## Mn-Cu-Al compound MnCu14Al [Amm2]
DFT (r2SCAN) results
N(EF): 0.37 per eV per atom

## Ca-Rh-Zn compound Ca3RhZn [Pmmn]
DFT (r2SCAN) results
shear elastic modulus: 12.8 GPa
Young's modulus E: 33.8 GPa
Poisson's ratio σ: 0.33
D_calc: 3.62 g/cm^3
modulus of hydrostatic compression: 29.8 GPa
AU: 6.8

## Cs3U2O7 [Cmcm]
r2SCAN+U results
nearest-neighbour bond length d(U–O): 1.92 angstrom
nearest-neighbour bond length d(Cs–O): 3.11 angstrom

## rubidium thallium plutonium telluride Rb3TlPu2Te6 [C2/m]
r2SCAN+rVV10 results
average Bader volume per Rb atom: 30.3 Å3
average Bader volume per Tl atom: 30.9 Å3
average Bader volume per Pu atom: 22.8 Å3
average Bader volume per Te atom: 49.6 Å3

## C24H16F4I2N2 [P-1]
r2SCAN+rVV10 results
hull distance: 302 meV per atom
cohesive energy of the solid: 5.10 eV atom⁻¹
D_calc: 2.09 g/cm^3
energy of formation including the spin-orbit interaction: -0.136 eV atom⁻¹

## SrNiSb [P63/mmc]
r2SCAN+rVV10 results
remark: metallic, and in good metals electrons carry most of the heat
bulk-to-shear modulus ratio: 2.03
P-wave velocity VP: 4.22 km/s
vt: 2.30 km/s
Debye sound velocity vD: 2.56 km/s
Debye temperature TD: 261 K
κ_min: 0.57 W/mK

## P3 Sb1 Te4 Y8 [R-3m]
r2SCAN+rVV10 results
electronic density of states N(EF) with SO coupling: 0.35 per eV per atom

## BaPd2SnSb [P4/nmm]
DFT (r2SCAN) results
interband imaginary permittivity ε″ at 3 eV: 7.6
interband imaginary permittivity ε″ at 5 eV: 6.5